First-principles data

diamond cubic elemental silicon (Fd-3m, #227), Zn-Se pair (Zn_Si–Se_Si), charge +1, spin 1/2, about Cs symmetry, nucleus: Zn with 3 Si at 2.33 to 2.40 Å and 1 Se at 2.62 Å, part of the defect, 2.4 Å from the atom with the most spin by r2SCAN on HSE06 geometries (remark: probably depends on the cell's size; the sign means little, as η is near 1) => zinc-67 nuclear quadrupole coupling constant (NQCC) -35.9 MHz
pristine (10-10) surface of wurtzite ZnO, ordered monolayer of the carboxylic acid C7H6O2 (R-COOH → RCOO* + H*, R = phenyl, H* on a surface anion), 2.98 molecules/nm², 1 per cell by rev-vdW-DF2 => mean number of surface anchoring bonds 2 per molecule, mean d(O_mol–Zn_surf) 2.02 Å
Tl-doped Si3Ge (P-4m2, 3.12% of Ge sites substituted, 3.8×10²⁰ cm⁻³), neutral dopants arranged periodically in an ordered alloy, fixed undoped r2SCAN cell, without spin-orbit interaction by DFT (r2SCAN) (remark: the same calculation in HSE06 missed its lab check; the mass is rough, as the band is strongly mixed) => m*_opt (holes) 0.354 m_e, unscreened free-carrier plasma energy 1.21 eV
wurtzite aluminium nitride (P6_3mc, #186), S-Hf pair (S_N–Hf_Al), energetically preferred configuration in each charge state by hybrid DFT (HSE06) (remark: not checked against measurements) => P_min (q = +1, EF at VBM), lowest principal value of the elastic dipole tensor Pij (P > 0 for expansion) 25.1 eV, intermediate principal component of the defect elastic dipole in charge state +1, Fermi energy at the valence-band maximum, positive for a defect that expands the host 27.9 eV, elastic dipole tensor, max. principal value (q = +1, EF at VBM, > 0 for expansion) 28.4 eV
a single Fe adatom on monolayer 1T-HfS2, unreacted with the surface by HSE06+D3(BJ)//r2SCAN+rVV10 (remark: the same calculation in r2SCAN+rVV10 missed its lab check) => adatom binding energy Eb, free-atom reference (positive = bound) 2.63 eV
β-Si3N4(0001) with Cl and NH coverages of 6.0 and 6.0 nm⁻², recoil ejection of N from the surface, primary knock-on atom N, 1.73 Å deeper than the outermost atom, 3 N–Si bonds to the slab, directed along the normal toward vacuum, 1.50 nm² cell, 0 K by r2SCAN molecular dynamics (remark: not checked against measurements; from the kinematics of one elastic head-on hit from behind, so not a sputtering threshold) => lowest helium ion kinetic energy that can impart the threshold recoil 19.5 eV, lowest neon ion kinetic energy that can impart the threshold recoil 13.9 eV, lowest argon ion kinetic energy that can impart the threshold recoil 17.5 eV, lowest krypton ion kinetic energy that can impart the threshold recoil 27.4 eV, lowest xenon ion kinetic energy that can impart the threshold recoil 38.6 eV, incident e⁻ energy at the onset of ejection by direct momentum transfer 79.7 keV
vanadium(III) nitride (VN) (P-6m2, #187), Zn incorporated on the vanadium sublattice (Zn_V), rich limits from the elemental reference phases or the onset of spontaneous vacancy formation, neglecting secondary compound phases by RPBE on r2SCAN geometries (remark: not checked against measurements; a structure wasn't relaxed in its final electronic state) => heat of solution of bulk zinc at the V-rich limit 4.59 eV, heat of solution of bulk zinc at the N-rich limit 2.64 eV
potassium in place of an nickel atom in amorphous Ni60Nb40, arithmetic mean over sites by RPBE on r2SCAN geometries (remark: not checked against measurements; a learned potential made the glass; only 2 sites gave a value) => formation energy of the substitutional atom, bulk K and Ni references 5.72 eV
cluster of 4 iron atoms on the otherwise adsorbate-free (110) face of rutile TiO2, not reacted with the substrate by DFT-PBEsol (remark: the same calculation in r2SCAN+rVV10 missed its lab check; depends on the slab's thickness) => relative energy of the upright or heaped isomer with respect to the flat-lying isomer 0.37 eV
reactant complex of the gas-phase abstraction Ti(N(CH3)2)3Cp + CH3 → Ti(CH3NCH2)(N(CH3)2)2Cp + CH4, spin doublet by PW6B95-D3(BJ)//ωB97X-D3(BJ) (remark: not checked against measurements) => H − H(separated reactants) at 298 K -10.5 kJ mol⁻¹
gaseous SI, name: sulfur monoiodide by binary-encounter-Bethe (BEB) theory on Hartree-Fock orbitals with an ωB97M-V threshold (remark: this method missed its lab check) => total electron ionization (EI) cross-section maximum 8.65 Å²
splitting of surface-bound SiHCl3 into adsorbed SiHCl2 and one chlorine adatom on the silicon-terminated (112) face of tetragonal MoSi2 precovered with 5.6 iodine atoms per square nanometer, 1.24 nm² surface supercell by harmonic transition-state theory on rev-vdW-DF2 (remark: this method missed its lab check on clean surfaces' barriers; the barrier may be too high, as the path starts above the reactants' lowest state; the surface itself rearranges; the layer rearranges into a higher form than its reference, and a lower one may exist; the search may have missed a lower arrangement of the layer) => log10 of the reactive sticking coefficient at 300 °C, neglecting site blocking by the layer -16.5
hydroxylated α-cristobalite SiO2(101) (single silanols, 4.9 OH/nm²), band of the O-H stretch of weakly hydrogen-bonded OH bonded to Si (the highest in wavenumber of 3 such; 2 modes per cell) at the reacting site after the step Hf-O-H* + ZrCl4 → Hf-O-ZrCl3* + HCl (earlier: HfCl4 binds at O-H and loses Cl as HCl, then H2O replaces the grafted group's Cl with OH, releasing HCl (three times)), 1.6 nm² supercell by r2SCAN+rVV10 (remark: such values missed their lab check in r2SCAN+rVV10; the product may have lower forms; rough for a hydrogen-bonded group) => Morse-corrected vibrational frequency 3571 1/cm
amorphous indium zinc oxide with an atomic In:Zn ratio of 1:5, Zn atom (with a share of the trapped electrons; neighbours O at 1.93, 2.00 and 2.05 Å; nearest metal Zn at 2.59 Å; 1.72 Å from the defect) at an O vacancy (charge 0; the missing O was bonded to 1 In and 3 Zn; nearest metals Zn at 1.7 Å, Zn at 1.7 Å, Zn at 1.7 Å, In at 2.5 Å and In at 3.4 Å) by DFT (r2SCAN) (remark: a learned potential made the glass) => change in s-orbital occupation in the atomic sphere relative to the same atom in the defect-free structure 0.06
zinc-blende gallium monoarsenide (F-43m, #216), Mn incorporated on the Ga sublattice (Mn_Ga), charge -1, spin 5/2, about Td symmetry, nucleus: Ga with 4 As at 2.42 to 2.47 Å, 4.02 Å from the atom with the most spin, mean of 12 alike by DD-PBE0 on HSE06 geometries (remark: the isotropic part lacks core polarization) => Fermi contact term for ⁶⁹Ga 15.4 MHz, Ga-69 dipolar hyperfine constant A_dip (A∥ = A_iso + 2A_dip) 0.63 MHz
Rh(hfac)* → Rh* + hfac* over Rh(100), hfac being hexafluoroacetylacetonate, hfac: hexafluoroacetylacetonate by harmonic transition-state theory on rev-vdW-DF2 (remark: this method missed its lab check on barriers; a bond is so stretched that an adsorbate may be little more than its pieces) => log10 kf(200 °C) in s⁻¹ 8.8, log10 kf(300 °C) in s⁻¹ 9.4, log10 kf(400 °C) in s⁻¹ 9.8
zirconium (Zr) (P6_3/mmc, #194), Os on a lattice site (Os_Zr) by RPBE on r2SCAN geometries (remark: not checked against measurements) => E_sol(Os) vs. bulk Os 0.33 eV
gas-phase oxidative addition of HBr to RhH(CO)3 to form RhH2Br(CO)3 by ωB97M-V//ωB97X-D3(BJ) (remark: this method missed its lab check on transition metals' reaction enthalpies) => ΔHr(T = 298 K) -64.0 kJ mol⁻¹, molar Gibbs energy change on reaction at 100 °C and a pressure of 1 bar -7.7 kJ mol⁻¹, molar Gibbs energy change on reaction at 200 °C and a pressure of 1 bar 8.0 kJ mol⁻¹, molar Gibbs energy change on reaction at 300 °C and a pressure of 1 bar 23.7 kJ mol⁻¹, molar Gibbs energy change on reaction at 400 °C and a pressure of 1 bar 39.4 kJ mol⁻¹
Si4O5N2/Si(001) interface, Si atom (bonded to 1 O at 1.62 Å, 1 F at 1.66 Å and 2 Si at 2.31 to 2.35 Å; bonded to the added F; 1.1 Å into the Si from the interface) at a regular Si-Si bond with added F (charge +1; 0.9 Å into the Si from the interface) in a stack by HSE06 ΔSCF (remark: atoms' shifts narrowly missed their lab check; one small model of the interface; the frozen core made Si's shifts 12% too large in test molecules) => defect-induced shift in the Si 2p binding energy of the same atom 1.50 eV
PtF6 + HI → PtF5I + HF (gas-phase protonolysis) by ωB97X-D3(BJ) => reacting Pt-F bond length in reactant 1 1.82 Å, Mayer bond order (MBO) of the reactive Pt–F bond in the first reactant 0.93, first reactant's Hirshfeld charge on platinum 1.05 e, second reactant's reacting H–I bond length 1.61 Å, Mayer bond index for the H-I bond that reacts in the second reactant 0.99
(1-102)-oriented α-Al2O3 with a hydroxylated surface (4.1 terminal and 4.1 bridging OH sites/nm²), band of the rock of CH3 bonded to Si (the highest in wavenumber of 3 such; 3 modes per cell) at the reacting site after the step O-H* + SiMe3(NMe2) → O-SiMe3* + HNMe2, 1.2 nm² supercell by r2SCAN+rVV10 (remark: such values missed their lab check in r2SCAN+rVV10; the product may have lower forms) => intensity-weighted ⟨ν̃_harm⟩ 853 1/cm, harmonic vibrational frequency upon H-to-D isotopic substitution 732 1/cm
polar Pca2_1 Hf0.5Zr0.5O2(001) slab between the Ti faces of two TiN(111) electrodes shorted together, 8 cation planes thick, ordered alloy, rock-salt TiN strained to fit the film, abrupt single-domain model, polarization counted from cubic fluorite, polarized from bottom to top, with one added H atom in the bottom electrode, one per 79 Å², neutral cell, planes counted from the interface that the polarization points away from by r2SCAN+rVV10 (remark: not checked against measurements; the film became distorted at an interface) => mean QTAIM charge of the cations in cation plane 7 2.54 e, mean QTAIM charge of the cations in cation plane 8 1.96 e
germanium-I, H interstitial (H_i), at the measured lattice, charge 0, spin 1/2, about D3d symmetry by r2SCAN on HSE06 geometries (remark: this charge is never the stable one; probably depends on the cell's size) => total net spin on germanium atoms 0.94 electrons, total net spin on hydrogen atoms 0.06 electrons
zircon-type hafnium(IV) silicate, Ti incorporated on the Hf sublattice (Ti_Hf), charge -2, spin 1, about Cs symmetry, nucleus: O with 1 Si at 1.60 Å, 1 Hf at 2.05 Å and 1 Ti at 2.30 Å, 2.3 Å from the atom with the most spin, mean of 2 alike by hybrid DFT (HSE06) => ¹⁷O principal hyperfine coupling constant (smallest in magnitude) -1.04 MHz, principal component of A(¹⁷O) with the second-largest magnitude -2.22 MHz, largest-magnitude principal value of the ¹⁷O hyperfine tensor -3.03 MHz, core spin-polarisation contribution to A_iso(¹⁷O) 0.17 MHz
β-ZrF4(100) + 1 ZrF4 unit, ligand transfer F* + AlCl(CH3)2 → Cl* + AlF(CH3)2, which hands Cl to the added Zr atom (originally bonded to 6 F), surface unit cell of 1.54 nm² by ωB97M-V//r2SCAN+rVV10 (remark: r2SCAN+rVV10 missed its lab check on barriers; a higher saddle may lie on the way; a lower path may exist; the saddle may be that of another motion) => intrinsic barrier from the adsorbed state 0.43 eV, transition-state energy relative to the separated reactants -1.16 eV, reverse barrier from the adsorbed products 0.68 eV, highest overall barrier between any state and a later state, with the desorption step counted 2.02 eV
splitting of surface-bound HCOOH into surface-bound CHOH and one oxygen adatom on iridium (111) precovered with methylcyclopentadienyl at an areal density of 1.9 nm⁻², 1.61 nm² surface supercell by harmonic transition-state theory on optB88-vdW//rev-vdW-DF2 (remark: the same calculation in rev-vdW-DF2 missed its lab check on clean surfaces' barriers; any barrier to entering the layer is left out) => log10 of the reactive sticking coefficient at 300 °C, neglecting site blocking by the layer -5.3
Zn/Zr co-substituted wurtzite GaN with cation-site fractions of 16.7% Zn and 16.7% Zr, uniform switching path through layered-hexagonal, (0001) film, ε_biax = 0%, one quasirandom Ga32Zn8Zr8N48 cell by DFT-PBEsol (remark: not checked against measurements) => ferroelectric switching energy barrier 341.6 meV per formula unit, ΔE(reversed − initial), same dopant site occupancy -4.1 meV per formula unit, ferroelectric polarization Ps along c, half of the total reversal 2P_s 121.3 μC/cm2
amorphous In-Ga oxide (In:Ga = 1:5), Ga atom (bonded to 4 O; to 5 O without the defect; 2.19 Å from the defect) at an O vacancy with one H 3.0 Å away (charge -1; as H on metal; the missing O was bonded to 3 Ga; the metals nearest to the vacant site are Ga at 1.4 Å, Ga at 1.7 Å, Ga at 2.2 Å, Ga at 3.5 Å and Ga at 3.5 Å) by DFT (r2SCAN) (remark: not checked against measurements; a learned potential made the glass; metals trap two of the electrons, and in HSE06 such forms are almost never as stable as charge +1; includes a lasting rearrangement of the glass; without the cell's charged background, about 0.2 eV higher per unit of positive charge; with the core hole its sign may differ) => initial-state gallium 1s core-electron binding energy minus its mean value in the film without defects 0.44 eV, Ga 1s BE shift (initial state only, same atom, defective minus pristine) 0.63 eV
monoclinic β-Ga2O3 (C2/m) with 1.67% of the Ga atoms replaced by P (6.3×10²⁰ cm⁻³), periodic neutral impurity centers of C1h symmetry, 4 O in the first coordination shell, pristine r2SCAN lattice vectors, non-SOC calculation by TASK on r2SCAN geometries (remark: not checked against measurements) => εF − εc 1.131 eV
amorphous SiO2 with one OH group per six Si atoms (Si36O75H6 model), reaction Si-O + HBr → Si-Br + H-O of one molecule with one Si-O bond, scission of a representative 1.59 Å bond, with 4 O around the attacked silicon and 2 Si subtending 172° at the leaving oxygen by PBE0-D3(BJ) on r2SCAN+rVV10 geometries (remark: barely checked against measurements; the glass is a bond-switching model; probably about 0.2 eV too low, to judge by coupled cluster on molecules; the attacked bond doesn't fully break) => ETS (vs. free gas + empty glass) 1.61 eV, activation barrier ΔE‡ referenced to the molecule's most stable precursor state at the bond 1.13 eV
surface obtained by adding 3.1 F atoms per nm² to bare Al(100), recoil ejection of AlF from the surface, 5.907 eV outward recoil normal to the surface applied to all of AlF including shared ligands, one trajectory, 7 Al-Al and 1 F-Al bonds to the surface, Al 3.82 Å below the highest atom, A = 1.27 nm², T = 0 K, fragment tracked as kicked atoms plus retained ligands, lost pieces excluded by r2SCAN molecular dynamics => Δz(t = 155.12 fs) of the outgoing fragment 3.53 Å, Δz(t = 194.35 fs) of the outgoing fragment 4.04 Å, Δz(t = 249.92 fs) of the outgoing fragment 4.51 Å, Δz(t = 312 fs) of the outgoing fragment 5.02 Å, Δz(t = 347.32 fs) of the outgoing fragment 5.51 Å
amorphous In-Ga oxide (In:Ga = 1:2), In atom (bonded to 6 O; 2.95 Å from the defect) at interstitial H (charge +1; as a hydroxyl; nearest metals Ga at 2.3 Å, In at 2.4 Å, In at 2.6 Å, Ga at 2.7 Å and In at 2.9 Å) by LAK on r2SCAN geometries (remark: such values missed their lab check, which had only other elements; a learned potential made the glass) => ¹¹⁵In C_Q 212 MHz